| Formula | System | Method | Remark | Result |
|---|---|---|---|---|
| gas-phase reaction Ru(chd)(CO)2 + HOSiH2OSiH2OH → RuH(OSiH2OSiH2OH)(chd)(CO)2 | second reactant: a molecular model of a pair of neighbouring silanols; surface modeled: silica; chd: 1,3-cyclohexadiene | ωB97M-V//ωB97X-D3(BJ) | not checked against measurements; the new group bends back onto the metal, which a surface may not allow | heat of reaction ΔH at 298 K -72.8 kJ/mol; Gibbs free energy of reaction at 100 °C and 1 bar 7.7 kJ/mol; Gibbs free energy of reaction at 200 °C and 1 bar 29.6 kJ/mol; Gibbs free energy of reaction at 300 °C and 1 bar 51.3 kJ/mol; Gibbs free energy of reaction at 400 °C and 1 bar 72.9 kJ/mol |
| oxidative addition IrCl(CO)3(g) + CH4(g) → IrH(CH3)Cl(CO)3(g) | - | CCSD(T)//ωB97X-D3(BJ) | the same calculation in ωB97M-V missed its lab check on transition metals' reaction enthalpies | heat of reaction ΔH at 298 K 42.1 kJ/mol |
| vapor-phase conversion of Zr(C2H5)F3 and Zn(C2H5)2 into Zr(C2H5)2F2 and Zn(C2H5)F by exchange of ligands | - | ωB97M-V//ωB97X-D3(BJ) | not checked against measurements | heat of reaction ΔH at 298 K 114.1 kJ/mol; Gibbs free energy of reaction at 100 °C and 1 bar 114.1 kJ/mol; Gibbs free energy of reaction at 200 °C and 1 bar 114.2 kJ/mol; Gibbs free energy of reaction at 300 °C and 1 bar 114.2 kJ/mol; Gibbs free energy of reaction at 400 °C and 1 bar 114.2 kJ/mol |
| gas-phase protolysis Ti(N(CH3)2)4 + (CH3)3CNH2 → Ti((CH3)3CNH)(N(CH3)2)3 + HN(CH3)2 | - | ωB97M-V//ωB97X-D3(BJ) | this method missed its lab check on transition metals' reaction enthalpies | heat of reaction ΔH at 298 K 2.4 kJ/mol; Gibbs free energy of reaction at 100 °C and 1 bar 5.1 kJ/mol; Gibbs free energy of reaction at 200 °C and 1 bar 5.9 kJ/mol; Gibbs free energy of reaction at 300 °C and 1 bar 6.8 kJ/mol; Gibbs free energy of reaction at 400 °C and 1 bar 7.7 kJ/mol |
| vapor-phase conversion of Cu(acac)2 and Al(C2H5)3 into Cu(C2H5)(acac) and Al(C2H5)2(acac) via exchange of ligands | acac: acetylacetonate | ωB97M-V//ωB97X-D3(BJ) | not checked against measurements | heat of reaction ΔH at 298 K -108.4 kJ/mol; Gibbs free energy of reaction at 100 °C and 1 bar -112.5 kJ/mol; Gibbs free energy of reaction at 200 °C and 1 bar -113.9 kJ/mol; Gibbs free energy of reaction at 300 °C and 1 bar -115.3 kJ/mol; Gibbs free energy of reaction at 400 °C and 1 bar -116.8 kJ/mol |
| vapor-phase conversion of TaH(CH3)3Cl and AlH3 into TaH2(CH3)3 and AlH2Cl by exchange of ligands | - | ωB97M-V//ωB97X-D3(BJ) | not checked against measurements | heat of reaction ΔH at 298 K 13.7 kJ/mol; Gibbs free energy of reaction at 100 °C and 1 bar 2.5 kJ/mol; Gibbs free energy of reaction at 200 °C and 1 bar -0.4 kJ/mol; Gibbs free energy of reaction at 300 °C and 1 bar -3.3 kJ/mol; Gibbs free energy of reaction at 400 °C and 1 bar -6.2 kJ/mol |
| SiH3N(CH3)2 + H2O2 → SiH3OOH + HN(CH3)2 (gas-phase protonolysis) | - | PW6B95-D3(BJ)//ωB97X-D3(BJ) | - | heat of reaction ΔH at 298 K -31.2 kJ/mol |
| gas-phase abstraction Ti(CH3)2Cp2 + OH → Ti(CH2)(CH3)Cp2 + H2O | - | r2SCAN-D4//ωB97X-D3(BJ) | the same calculation in ωB97M-V missed its lab check on transition metals' reaction enthalpies | heat of reaction ΔH at 298 K -93.3 kJ/mol |
| vapor-phase conversion of SiF4 and SiCl4 into SiClF3 and SiCl3F by exchange of ligands | - | ωB97M-V//ωB97X-D3(BJ) | not checked against measurements | heat of reaction ΔH at 298 K 1.6 kJ/mol; Gibbs free energy of reaction at 100 °C and 1 bar -7.3 kJ/mol; Gibbs free energy of reaction at 200 °C and 1 bar -9.8 kJ/mol; Gibbs free energy of reaction at 300 °C and 1 bar -12.2 kJ/mol; Gibbs free energy of reaction at 400 °C and 1 bar -14.7 kJ/mol |
| the gas-phase ligand exchange Mo((CH3)3CN)2(N(CH3)2)2 + SiH(CH3)3 → MoH((CH3)3CN)2(N(CH3)2) + Si(CH3)3(N(CH3)2) | - | ωB97M-V//ωB97X-D3(BJ) | not checked against measurements | heat of reaction ΔH at 298 K -9.9 kJ/mol; Gibbs free energy of reaction at 100 °C and 1 bar -13.4 kJ/mol; Gibbs free energy of reaction at 200 °C and 1 bar -14.9 kJ/mol; Gibbs free energy of reaction at 300 °C and 1 bar -16.5 kJ/mol; Gibbs free energy of reaction at 400 °C and 1 bar -18.2 kJ/mol |
| gas-phase abstraction Mo(PhMe)2 + CH3 → Mo(cyclo[C(CH2)CHCHCHCHCH])(PhMe) + CH4 | - | PBE0-D3(BJ)//ωB97X-D3(BJ) | the same calculation in ωB97M-V missed its lab check on transition metals' reaction enthalpies | heat of reaction ΔH at 298 K -70.9 kJ/mol |
| the gas-phase abstraction Al(CH3CH(CH3)O)(CH3)2 + CF3 → Al(CH3CH(CH2)O)(CH3)2 + CHF3 | - | ωB97M-V//ωB97X-D3(BJ) | - | heat of reaction ΔH at 298 K -16.4 kJ/mol; Gibbs free energy of reaction at 100 °C and 1 bar -14.8 kJ/mol; Gibbs free energy of reaction at 200 °C and 1 bar -14.7 kJ/mol; Gibbs free energy of reaction at 300 °C and 1 bar -14.7 kJ/mol; Gibbs free energy of reaction at 400 °C and 1 bar -14.8 kJ/mol |
| gas-phase silylation MoCp2Cl2 + SiH4 → Mo(SiH3)Cp2Cl + HCl | - | PBE0-D3(BJ)//ωB97X-D3(BJ) | not checked against measurements | heat of reaction ΔH at 298 K 3.1 kJ/mol |
| gas-phase reaction Mo(N(CH3)2)4 + SiH(NH2)3 → MoH(N(CH3)2)3 + Si(NH2)3(N(CH3)2) | second reactant: a molecular model of a hydride on nitride; surface modeled: silicon nitride | PW6B95-D3(BJ)//ωB97X-D3(BJ) | not checked against measurements | heat of reaction ΔH at 298 K 16.4 kJ/mol |
| RhCl(CO)2 + PH3 → Rh(PH2)(CO)2 + HCl (gas-phase protonolysis) | - | ωB97M-V//ωB97X-D3(BJ) | this method missed its lab check on transition metals' reaction enthalpies | heat of reaction ΔH at 298 K 45.7 kJ/mol; Gibbs free energy of reaction at 100 °C and 1 bar 47.0 kJ/mol; Gibbs free energy of reaction at 200 °C and 1 bar 47.2 kJ/mol; Gibbs free energy of reaction at 300 °C and 1 bar 47.2 kJ/mol; Gibbs free energy of reaction at 400 °C and 1 bar 47.1 kJ/mol |
| gas-phase oxidative addition TaHCp2 + N2H4 → TaH(NH2)2Cp2 | - | ωB97M-V//ωB97X-D3(BJ) | this method missed its lab check on transition metals' reaction enthalpies; strong spin-orbit coupling is left out | heat of reaction ΔH at 298 K -251.2 kJ/mol; Gibbs free energy of reaction at 100 °C and 1 bar -183.4 kJ/mol; Gibbs free energy of reaction at 200 °C and 1 bar -165.8 kJ/mol; Gibbs free energy of reaction at 300 °C and 1 bar -148.5 kJ/mol; Gibbs free energy of reaction at 400 °C and 1 bar -131.5 kJ/mol |